Formula	Space group	System	Theory	Remark	Result
alpha-cristobalite SiO2 (101) surface carrying 4.9 × 10¹⁴ single silanols/cm²	-	band of the O-H stretch of weakly hydrogen-bonded OH bonded to Si (the higher in wavenumber of 2 such; 2 modes per cell) at the reacting site before the step O-H* + Mo(NMe2)4 → O-Mo(NMe2)3* + HNMe2, cell area 1.6 nm²	rev-vdW-DF2	-	mean length of the stretching bonds 0.976 Å
elementary step CH2C(O)CHCO* + O* → CHC(O)CHCO* + OH* on Rh(100)	-	-	RPBE//rev-vdW-DF2	not checked against measurements	reaction energy (each species adsorbed separately) 0.18 eV
h-BN	P63/mmc	Si on B's site next to a vacancy of N, at the measured lattice, charge +1, spin 1/2, about C2 symmetry, nucleus: B with 3 N at 1.44 to 1.47 Å, 2.45 Å from the atom with the most spin, mean of 2 alike	hybrid DFT (HSE06)	in a test radical the isotropic part was over 25% off the all-electron value	isotropic ¹¹B hyperfine coupling a 6.09 MHz; axial ¹¹B hyperfine coupling b (A∥ = a + 2b) 0.96 MHz
rhombohedral LaAlO3	R-3c	Si on Al's site next to a vacancy of La, charge -2, C1 symmetry, atom: the defect's Si, with 6 O as neighbours	DFT (r2SCAN)	-	single-atom (Einstein) wavenumber (stiffest axis, with all other atoms held) 502 cm-1; single-atom (Einstein) wavenumber (middle axis, with all other atoms held) 483 cm-1; single-atom (Einstein) wavenumber (softest axis, with all other atoms held) 452 cm-1
wurtzite ZnO	P63mc	Rh on Zn's site, charge 0, spin 3/2, about C3v symmetry, nucleus: O with 4 Zn at 1.97 to 1.99 Å, 3.21 Å from the atom with the most spin	PBEsol on HSE06 geometries	-	isotropic ¹⁷O hyperfine coupling a -2.66 MHz; axial ¹⁷O hyperfine coupling b (A∥ = a + 2b) -0.55 MHz; quadrupole coupling eQVzz/h of ¹⁷O 0.20 MHz; net spin on the atom (in its Voronoi cell) 0.011 electrons
wurtzite aluminum nitride	P6_3mc, no. 186	Al-site Y neighboring a N-site vacancy, charge -2, spin 1/2, about Cs symmetry, nucleus: Al with 3 N at 1.93 to 1.98 Å, 2.8 Å from the atom with the most spin	DD-PBE0 on HSE06 geometries	-	quadrupole coupling eQVzz/h of ²⁷Al -10.3 MHz; net spin on the atom (in its Voronoi cell) 0.076 electrons
magnesium oxide	Fm-3m, no. 225	P interstitial, charge state -1, free-carrier scattering neglected	HSE06 (partly with r²SCAN force constants) + T-matrix and Boltzmann transport	the same calculation in r2SCAN missed its lab check on dopants that give free carriers; the defect's scattering is probably a little low	threshold defect concentration (lowering the lattice thermal conductivity at 300 K by 10%) 1.1e+19 cm⁻³; threshold defect concentration (lowering the lattice thermal conductivity at 300 K by 50%) 1.5e+20 cm⁻³
hexagonal gallium nitride	-	N-site S neighboring the F interstitial, charge 0, Cs symmetry, local vibrational mode: the 2nd highest of 7, mostly of atoms other than the defect's F	HSE06 at r²SCAN's lattice	may lie within the host's longitudinal optical band	harmonic wavenumber 780 cm-1
HfO2(-111) (monoclinic, hydroxylated, 2.3 terminal OH nm⁻² + 2.3 bridging OH nm⁻²)	-	O atom (in H3OSi; bonded to H and Si, and to Hf of the surface) of the adsorbed product of the step O-SiH2(NEt2)* + H2O → O-SiH2(OH)* + HNEt2 (earlier: SiH2(NEt2)2 binds at O-H and loses NEt2 as HNEt2), at a coverage of 0.76/nm²	HSE06 ΔSCF on r²SCAN+rVV10 geometries	its lab check passed, but had no case like this; the product may have lower forms	core-level O 1s binding energy (from the vacuum level of the adsorbate-free surface, calibrated to one measured line) 537.75 eV; core-level O 1s binding-energy shift (relative to the substrate's own line) 2.55 eV
interstitial H near the interface of Hf0.5Zr0.5O2/SiO2 on Si(001)	-	0.7 Å into the amorphous SiO2 from interface 2, the first interface of SiO2 with Hf0.5Zr0.5O2, bonded to 1 O at charge +1, bonded to 1 Hf + 1 Zr at charge -1, Fermi level at the VBM of Si, against H2 molecules	HISS	one site in one model; its depth differs with its charge; not checked against measurements	formation energy (charge -1) 0.90 eV
the reaction HCOOH* → COOH* + H* on Mo(321) precovered with 6.3 Br per nm²	-	1.11 nm² cell	RPBE//rev-vdW-DF2	any barrier to entering the layer is left out	energy of the transition state relative to the gas-phase reactant 0.62 eV
otherwise hydrogen-covered InN(0001) surface	-	reaction H2(g) + C2H5* → H* + C2H6(g) (exchange with a surface group; the molecule's H atom bonds to the surface group's C atom, and the rest of the molecule stays on the surface) at a surface In atom, 0.75 ML H coverage, H on an adjacent In, 1.30 nm² surface cell	transition-state theory on r²SCAN+rVV10	not checked against measurements	log10 of the rate of crossing the barrier in s⁻¹ (from the gas at 1 Torr, per free site, 400 °C) -2.5; log10 of the rate of crossing the barrier in s⁻¹ (from the gas at 1 Torr, per free site, 550 °C) -1.4; log10 of the rate of crossing the barrier in s⁻¹ (from the gas at 1 Torr, per free site, 700 °C) -0.6
O vacancy near the interface of a-HfO2 on ML WSe2	-	distance to interface 1 = 5.2 Å, in a-HfO2, Hf coordination number 4	HSE06+D3(BJ)	one site in one model; this method missed its lab check	isotropic Hf-177 hyperfine coupling of the atom with the most spin (charge state +1) 104.6 MHz
reaction 22 TiSi(s) + Ti(CH3)2Cp2(g) → 11 TiSi2(s) + 12 TiC(s) + 8 H2(g)	-	-	optB88-vdW//rev-vdW-DF2	this method missed its lab check, putting depositions too far uphill	electronic reaction energy -5.86 eV; reaction free energy with each gas at 1 bar (200 °C) -11.59 eV; reaction free energy with each gas at 1 bar (300 °C) -12.38 eV; reaction free energy with each gas at 1 bar (400 °C) -13.19 eV
amorphous In-Zn oxide (In:Zn = 1:1)	-	Zn atom (bonded to 4 O; 3.33 Å from the defect) at an O vacancy holding two H (charge +2; as one H on metal and a hydroxyl; the missing O was bonded to 3 In and 1 Zn; nearest metals Zn at 1.8 Å, In at 2.2 Å, In at 2.3 Å, In at 2.8 Å and In at 3.0 Å)	DFT (r2SCAN)	such values missed their lab check; a learned potential made the glass; the sign means little, as η is near 1	quadrupole coupling C_Q of ⁶⁷Zn -17.0 MHz; field-gradient asymmetry η 0.99
CH2C(ads) on Ni2Al3(10-11) with Al termination	-	-	rev-vdW-DF2	this method missed its lab check	formation energy (against CH4(g) and H2(g)) 1.67 eV
gas-phase dissociative ionization e⁻ + Mo(allyl)(CO)2 → Mo(allyl)(CO)⁺ + CO + 2 e⁻	-	-	CCSD(T)//ωB97X-D3(BJ)	not checked against measurements; some of this molecule's thresholds have a large triples correction; a ground state's spin is unsure	thermochemical threshold energy at 0 K 8.26 eV
monoclinic zirconium dioxide	P2_1/c, no. 14	Zr-site La neighboring an O-site vacancy, charge +2, spin 1/2, on the O site with 3 Zr at a mean 2.09 Å, about C1 symmetry, nucleus: Zr with 7 O at 2.04 to 2.62 Å, 2.62 Å from the atom with the most spin	r²SCAN on HSE06 geometries	the isotropic part is numerically unsure by about 3 MHz; the isotropic part lacks core polarization; in a test radical the isotropic part was over 25% off the all-electron value	isotropic ⁹¹Zr hyperfine coupling a 2.50 MHz
amorphous In-Ga mixed oxide with a molar In-to-Ga ratio of 1:2	-	Ga atom (bonded to 5 O; 3.30 Å from the defect) at an O vacancy (charge +2; the missing O was bonded to 3 Ga; nearest metals Ga at 2.1 Å, Ga at 2.4 Å, Ga at 2.5 Å, In at 3.2 Å and Ga at 3.3 Å)	HSE06 on r²SCAN geometries	such values missed their lab check; a learned potential made the glass	quadrupole coupling C_Q of ⁷¹Ga 16.0 MHz
H interstitial near the interface of pseudomorphic Al0.5Ga0.5N with GaN(0001)	-	0.1 Å into the Al0.5Ga0.5N from interface 2, the N face, (000-1), of GaN against Al0.5Ga0.5N, bonded to 1 Ga + 1 N at charge +1, bonded to 2 Al + 1 Ga at charge -1, Fermi level at the VBM of GaN, against H2 molecules	hybrid DFT (HSE06)	one site in one model; not checked against measurements	formation energy (charge +1) -0.66 eV; formation energy (charge 0) 2.95 eV; formation energy (charge -1) 4.73 eV
otherwise clean Si(001)-2×1 with one P atom in the nearest like top site not bonded to the site	-	reaction SiH2Cl* → SiHCl* + H* (decomposition of an adsorbed fragment; the group's H moves to a surface Si atom that is three or more bonds from its site, and its Si atom bonds to a surface Si atom that is two bonds from its site) at the two atoms of one dimer (Si-SiH2Cl and Si-Cl), 2.36 nm² surface cell	transition-state theory on HSE06-D3(BJ)//r²SCAN+rVV10	r2SCAN+rVV10 missed its lab check on barriers; a bare dimer is flat rather than buckled in some state; a lower path may exist; its electronic state is in doubt; the reference surface relaxed to a lower form	log10 of the rate constant of crossing the barrier in s⁻¹ (400 °C) 4.5; log10 of the rate constant of crossing the barrier in s⁻¹ (600 °C) 6.4; log10 of the rate constant of crossing the barrier in s⁻¹ (800 °C) 7.6; log10 of the rate constant of crossing the barrier in s⁻¹ (1000 °C) 8.4
wurtzite-phase Al0.67Sc0.33N in which phosphorus occupies 4.17% of the anion positions	-	zero stress, single Al32Sc16P2N46 SQS, homogeneous polarization switching via the nonpolar h-BN-like phase	DFT (LDA)	not checked against measurements	switching barrier 110.7 meV per formula unit; energy of the reversed state relative to the start, with the dopants left in place 3.0 meV per formula unit; spontaneous polarization (half the charge switched along c) 108.9 μC/cm²
B3-type AlN with cation-site occupancies of 8.33% Be and 8.33% Zr	-	stress-free, Al40Be4Zr4N48 SQS supercell, one configuration	HSE06 on r²SCAN+rVV10 geometries	not checked against measurements	energy relative to the wurtzite phase 50.2 meV per formula unit
GaP (F-43m) with Si on 1.56% of the Ga sites (3.9×10²⁰ cm⁻³)	-	periodic array of neutral dopants, at the undoped r2SCAN lattice, no spin-orbit coupling	DFT (r2SCAN)	not checked against measurements	shift of the valence band edge on doping (aligned at the host's cores) -0.025 eV; spectral weight kept by the valence band edge 99 %; share of the valence band edge on Si 0.1 %; shift of the conduction band edge on doping (aligned at the host's cores) -0.068 eV; spectral weight kept by the conduction band edge 92 %; share of the conduction band edge on Si 3.2 %
InAl3P4	P-43m, no. 215	Al-site Gd, atomically ordered alloy, each species in equilibrium with its pure elemental phase	hybrid DFT (HSE06)	the guest's 4f shell is frozen; not checked against measurements	formation energy with Fermi level in mid gap -0.15 eV; most stable charge with Fermi level in mid gap 0.00 e; formation energy with Fermi level at valence band top (charge 0) -0.15 eV
silicon	Fd-3m, no. 227	Tl_Si at the 60° perfect dislocation, Burgers vector 1/2⟨110⟩, line along ⟨110⟩, glide plane (111), core structure: glide set, with a 5/7 ring and its core atoms paired along the line, one defect per 15.4 Å of line	HSE06 on r²SCAN geometries	the same calculation in r2SCAN missed its lab check	binding energy to the dislocation (positive if they attract, charge -1) 1.28 eV
CH2CCHCCH(ads) on NiAl(100) with Al termination	-	-	detailed balance with unit sticking on rev-vdW-DF2	this method missed its lab check on binding energies	log10 of the desorption rate constant in s⁻¹ (200 °C) -28.0; log10 of the desorption rate constant in s⁻¹ (300 °C) -19.6; log10 of the desorption rate constant in s⁻¹ (400 °C) -13.8
the product complex of the gas-phase ligand exchange Ni(dmap)2 + SiH(CH3)3 → NiH(dmap) + Si(CH3)3(OCH(CH2N(CH3)2)(CH3))	-	singlet; dmap: 1-dimethylamino-2-propoxide	r²SCAN-D4//ωB97X-D3(BJ)	not checked against measurements	enthalpy at 298 K relative to the separated reactants -37.9 kJ/mol
Al on Si's site near the interface of SiO2 on the polar faces of Al0.25Ga0.75N	-	2.4 Å into the amorphous SiO2 from interface 1, the metal face, (0001), of Al0.25Ga0.75N against SiO2, at a site bonded to 4 O	hybrid DFT (HSE06)	one site in one model; this method missed its lab check	isotropic O-17 hyperfine coupling of the atom with the most spin (charge state 0) -40.3 MHz
amorphous In-Ga-Zn oxide (In:Ga:Zn = 4:2:3)	-	In atom (bonded to 6 O; 3.43 Å from the defect) at an O vacancy holding one H (charge -1; as H on metal; the missing O was bonded to 2 In and 1 Ga; nearest metals In at 1.8 Å, In at 1.8 Å, Ga at 2.1 Å, In at 3.1 Å and Ga at 3.2 Å)	DFT (r2SCAN)	such values missed their lab check, which had only other elements; a learned potential made the glass; it may ionize in a larger cell; metals trap two of the electrons, and in HSE06 such forms are almost never as stable as charge +1	quadrupole coupling C_Q of ¹¹⁵In 138 MHz; field-gradient asymmetry η 0.17
hydroxylated β-Ga2O3(010), with 5.8 terminal OH and 5.8 bridging OH per nm²	-	reaction OH* + H2O2 → OOH* + H2O (surface group's replacement), 1.37 nm² cell	ωB97M-V//r²SCAN+rVV10	not checked against measurements	adsorption energy before reaction (negative if bound) -1.00 eV; reaction energy (from the separated reactants to the separated products) 0.40 eV; reaction energy (from the separated reactants to the separated products, at the best site found) -0.19 eV; reaction energy (from the separated reactants to the adsorbed products, before desorption) -0.82 eV; desorption energy of the gaseous product 1.22 eV
Al8SbAs7	F-43m, no. 216	O interstitial, atomically ordered alloy, each species in equilibrium with its pure elemental phase	hybrid DFT (HSE06)	a lower state may be missing; not checked against measurements	formation energy with Fermi level in mid gap -2.11 eV; most stable charge with Fermi level in mid gap -2 e; formation energy with Fermi level at valence band top (charge +1) -1.74 eV; formation energy with Fermi level at valence band top (charge 0) -1.56 eV; formation energy with Fermi level at valence band top (charge -1) -1.18 eV; formation energy with Fermi level at valence band top (charge -2) -0.45 eV